Computed values

Mo3N3H in P-3m1, pH: 0 / RPBE / H adsorption potential (RPBE): 1.48 V / RPBE electrosorption valence of hydrogen: 0.70